First-principles data

Within LDA, vacancy-compensated Co-doped Pca2₁ ZrO₂, Co on 3.12% of cation sites and vacancies on 1.56% of O sites (zero stress, one Zr₃₁CoO₆₃ special quasirandom structure (SQS)) (remark: the gap is narrow, which makes responses unsure) is found to have a mean static permittivity (at fixed strain) of 24.8, a static permittivity along the long axis a (at fixed strain) of 21.3, a static permittivity along b (at fixed strain) of 26.4 and a static permittivity along the polar axis c (at fixed strain) of 26.7.
polar orthorhombic (Pca21) HfO2 with Sc on 6.25% of the cation sites and compensating vacancies on 1.56% of the O sites (stress-free, one quasi-random Hf30Sc2O63 cell) was studied in LDA, where its mean static permittivity (at fixed strain) equals 21.0, its static permittivity along the long axis a (at fixed strain) equals 18.8, its static permittivity along b (at fixed strain) equals 22.7 and its static permittivity along the polar axis c (at fixed strain) equals 21.4.
Within r²SCAN, P21/c HfO₂ with N substituting on 6.25% of anion sites, charge-balanced by O vacancies at 3.12% site concentration (supercell of Hf₃₂O₅₈N₄, σ_ij = 0 for all components) is found to have a mean static permittivity (at fixed strain) of 17.6, a lowest principal static permittivity (at fixed strain) of 15.4, a middle principal static permittivity (at fixed strain) of 18.4 and a highest principal static permittivity (at fixed strain) of 19.0.
Within r2SCAN+rVV10 with PBEsol's Born charges and ε∞, a coherent rutile TiO₂/ZrO₂ multilayer with periodic (101) stacking (1 and 1 cation planes in turn, stress-free, space group Pc, the ideal rutile cell's axes, single domain at 0 K and fixed strain) (remark: this method missed its lab check; the cell is polar, so this may be a frozen ferroelectric's response; undoped rutile TiO2 comes out much too soft) is found to have a mean static permittivity of 51.5, a static permittivity normal to the layers of 61.7, a static permittivity along a of 46.0, a static permittivity along b of 52.6 and a static permittivity along c of 55.8.
HfO₂ in the tetragonal P42/nmc structure with Nd replacing 6.25% of the cations, charge-balanced by vacancies on 1.56% of the O sites (zero stress, one Hf₃₀Nd₂O₆₃ special quasirandom structure (SQS)) was studied in HSE (remark: the same calculation in r2SCAN+rVV10 missed its lab check; the tetragonal cell is distorted, and is tetragonal only on average), where its mean static permittivity (at fixed strain) equals 37.7, its lowest principal static permittivity (at fixed strain) equals 23.7, its middle principal static permittivity (at fixed strain) equals 33.0 and its highest principal static permittivity (at fixed strain) equals 56.6.
tetragonal (P42/nmc) Hf0.5Zr0.5O2 with Al on 6.25% of the cation sites, Ce on 3.12% of the cation sites and compensating vacancies on 1.56% of the O sites (stress-free, one quasi-random Zr15Hf14Al2CeO63 cell) was studied in r²SCAN (remark: the same calculation in r2SCAN+rVV10 missed its lab check; the tetragonal cell is distorted, and is tetragonal only on average; the cell is held, and may deform if free), where its mean static permittivity (at fixed strain) equals 36.6, its lowest principal static permittivity (at fixed strain) equals 20.3, its middle principal static permittivity (at fixed strain) equals 43.5 and its highest principal static permittivity (at fixed strain) equals 45.9.
Within LDA, polar orthorhombic (Pca2_1) HfO₂, Gd on 3.12% of cation sites, Sc on 3.12% of cation sites, compensating O vacancies on 1.56% of O sites (zero stress, one Hf₃₀GdScO₆₃ special quasirandom structure (SQS)) is found to have a mean static permittivity (at fixed strain) of 21.0, a static permittivity along the long axis a (at fixed strain) of 18.8, a static permittivity along b (at fixed strain) of 22.9 and a static permittivity along the polar axis c (at fixed strain) of 21.4.
(Gd, Ta) co-doped monoclinic HfO₂ (P21/c) with 6.25% Gd and 6.25% Ta on the cation sites (zero stress, one Hf₂₈Gd₂Ta₂O₆₄ special quasirandom structure (SQS)) was studied in r2SCAN+rVV10, where its mean static permittivity (at fixed strain) equals 18.0, its lowest principal static permittivity (at fixed strain) equals 14.6, its middle principal static permittivity (at fixed strain) equals 19.0 and its highest principal static permittivity (at fixed strain) equals 20.6.
(Ga, Ta) co-doped monoclinic Hf₀.₅Zr₀.₅O₂ (P21/c) with 6.25% Ga and 6.25% Ta on the cation sites (zero stress, one Hf₁₄Zr₁₄Ga₂Ta₂O₆₄ special quasirandom structure (SQS)) was studied in r²SCAN, where its mean static permittivity (at fixed strain) equals 19.5, its lowest principal static permittivity (at fixed strain) equals 16.2, its middle principal static permittivity (at fixed strain) equals 20.4 and its highest principal static permittivity (at fixed strain) equals 22.0.
ZrO₂ in the tetragonal P42/nmc structure with Gd replacing 6.25% of the cations, charge-balanced by vacancies on 1.56% of the O sites (zero stress, one Zr₃₀Gd₂O₆₃ special quasirandom structure (SQS)) was studied in GGA-PBEsol (remark: the same calculation in r2SCAN+rVV10 missed its lab check), where its mean static permittivity (at fixed strain) equals 43.8, its lowest principal static permittivity (at fixed strain) equals 23.0, its middle principal static permittivity (at fixed strain) equals 52.8 and its highest principal static permittivity (at fixed strain) equals 55.6.
ZrO₂ in the tetragonal P42/nmc structure with In replacing 6.25% of the cations, charge-balanced by vacancies on 1.56% of the O sites (zero stress, one Zr₃₀In₂O₆₃ special quasirandom structure (SQS)) was studied in LDA (remark: the same calculation in r2SCAN+rVV10 missed its lab check), where its mean static permittivity (at fixed strain) equals 39.3, its lowest principal static permittivity (at fixed strain) equals 21.2, its middle principal static permittivity (at fixed strain) equals 47.9 and its highest principal static permittivity (at fixed strain) equals 48.9.
Within GGA-PBEsol, HfO₂ in the tetragonal P42/nmc phase with 3.12% yttrium and 3.12% tantalum substitution on the cation sublattice (zero stress, one Hf₃₀YTaO₆₄ special quasirandom structure (SQS)) (remark: the same calculation in r2SCAN+rVV10 missed its lab check; the cell is held, and may deform if free) is found to have a mean static permittivity (at fixed strain) of 88.6, a lowest principal static permittivity (at fixed strain) of 19.2, a middle principal static permittivity (at fixed strain) of 108.4 and a highest principal static permittivity (at fixed strain) of 138.2.